wurtzite-phase AlN(0001) layer between two platinum (111) contacts held at the same potential, 8 cation planes thick, fcc Pt strained to fit the film, abrupt single-domain model, with 1 N removed and 1 O added for each outermost cation at its top interface, polarized away from the top interface by r2SCAN+rVV10 (remark: not checked against measurements; an electrode reconstructed) -> out-of-plane electric field E_z inside the film (negative if antiparallel to P) 4.0 MV/cm
(001)-oriented polar orthorhombic Hf0.5Zr0.5O2 film (space group Pca2_1) between two short-circuited RuAl(110) electrodes, thickness 8 cation planes, ordered alloy, CsCl-structured RuAl at the film's in-plane lattice, abrupt single-domain model, polarization from the cubic fluorite reference, 1/2 O per outermost cation added at the top interface, P pointing down, away from the top interface by TASK on r2SCAN+rVV10 geometries (remark: not checked against measurements) -> out-of-plane electric field E_z inside the film (negative if antiparallel to P) 0.1 MV/cm
zero-bias MIM junction of FE Hf0.5Zr0.5O2(001) (Pca2_1) with W(110) on both sides, 8 cation planes thick, ordered alloy, bcc W strained to fit the film, abrupt single-domain model, polarization counted from cubic fluorite, with 1 O added for each outermost cation at its top interface, polarized toward the top interface by TASK on r2SCAN+rVV10 geometries (remark: not checked against measurements) -> out-of-plane electric field E_z inside the film (negative if antiparallel to P) -0.2 MV/cm
tetragonal (P4mm) BaTiO3(001) sandwiched between short-circuited Al(001) electrodes, 16 cation planes thick, ending in TiO2 below and BaO above, fcc Al strained to fit the film, started as one domain, polarized away from the top interface by LDA on r2SCAN+rVV10 geometries (remark: not checked against measurements; an electrode reconstructed; carriers spilled into the film in r2SCAN+rVV10, so barriers and fields reflect a pinned band edge, not the interface) -> out-of-plane electric field E_z inside the film (negative if antiparallel to P) 1.0 MV/cm
a shorted capacitor of tetragonal (P4mm) BaTiO3 (001) between Pt(001) electrodes, 17 cation planes thick, ending in BaO, fcc Pt strained to fit the film, abrupt single-domain model, with Sr in place of all the outermost cations at its top interface, polarized away from the top interface by TASK on r2SCAN+rVV10 geometries (remark: not checked against measurements) -> out-of-plane electric field E_z inside the film (negative if antiparallel to P) 0.9 MV/cm
wurtzite-phase Al0.67Sc0.33N(0001) layer between two molybdenum (110) contacts held at the same potential, 8 cation planes thick, ordered alloy with zigzag chains of the rarer cation, bcc Mo strained to fit the film, single domain, with Mg in place of all the outermost cations at its top interface, polarized toward the top interface by PBEsol on r2SCAN+rVV10 geometries (remark: not checked against measurements; an interface reacted) -> out-of-plane electric field E_z inside the film (negative if antiparallel to P) 1.1 MV/cm
zero-bias MIM junction of FE ZrO2(001) (Pca2_1) with Mo(110) on both sides, 8 cation planes thick, bcc Mo strained to fit the film, abrupt single-domain model, polarization counted from cubic fluorite, with 1/2 F added for each outermost cation at its top interface, polarized away from the top interface by PBEsol on r2SCAN+rVV10 geometries (remark: not checked against measurements) -> out-of-plane electric field E_z inside the film (negative if antiparallel to P) -0.2 MV/cm
short-circuited CoSi2(001)/Hf0.5Zr0.5O2(001)/CoSi2(001) capacitor with a ferroelectric Pca2_1 film and Si-terminated electrodes, 8 cation layers thick, ordered alloy, fluorite-type CoSi2 strained to match the film, abrupt interfaces, single domain, polarization referenced to cubic fluorite by LDA on r2SCAN+rVV10 geometries (remark: not checked against measurements; the electrode is strained by up to 5.1%) -> out-of-plane electric field E_z inside the film (negative if antiparallel to P) 0.0 MV/cm
zero-bias MIM junction of FE Hf0.5Zr0.5O2(001) (Pca2_1) with Mo(110) on both sides, 8 cation planes thick, ordered alloy, bcc Mo strained to fit the film, abrupt single-domain model, polarization counted from cubic fluorite, with 1/2 O removed and 1/2 F added for each outermost cation at its top interface, polarized toward the top interface by LDA on r2SCAN+rVV10 geometries (remark: not checked against measurements) -> out-of-plane electric field E_z inside the film (negative if antiparallel to P) 0.3 MV/cm
a shorted capacitor of polar (Pca21) Hf0.5Zr0.5O2 (001) between Ta-ended TaN(111) electrodes, 8 cation planes thick, ordered alloy, rock-salt TaN strained to fit the film, abrupt single-domain model, polarization counted from cubic fluorite, with 1/2 O added and 1/2 H added for each outermost cation at its top interface, polarized toward the top interface by r2SCAN+rVV10 (remark: not checked against measurements; an electrode reconstructed) -> out-of-plane electric field E_z inside the film (negative if antiparallel to P) 1.8 MV/cm
shorted capacitor of polar (Pca21) Hf0.5Zr0.5O2 (001) on Ti-ended TiN(111) and under Ta-ended TaN(111), 8 cation planes thick, ordered alloy, rock-salt TiN and rock-salt TaN strained to fit the film, abrupt single-domain model, polarization counted from cubic fluorite, polarized away from the top interface by LDA on r2SCAN+rVV10 geometries (remark: not checked against measurements; an electrode reconstructed; the film became distorted at an interface) -> out-of-plane electric field E_z inside the film (negative if antiparallel to P) -3.0 MV/cm
FE Hf0.5Zr0.5O2(111) (Pca2_1) between (111)-oriented platinum plates with no voltage across them, 6 cation planes thick, ordered alloy, fcc Pt strained to fit the film, abrupt single-domain model, polarization counted from cubic fluorite, with Ta in place of all the outermost cations and 1/2 O added for each outermost cation at its top interface, polarized away from the top interface by TASK on r2SCAN+rVV10 geometries (remark: not checked against measurements; an electrode reconstructed) -> out-of-plane electric field E_z inside the film (negative if antiparallel to P) 4.6 MV/cm